Compound	Theory	Remark	Ea (diffusion, incl. any defect formation) [eV]
Sc diffusion in bulk hcp Ru	DFT (PBEsol)	the same calculation in r2SCAN missed its lab check	5.08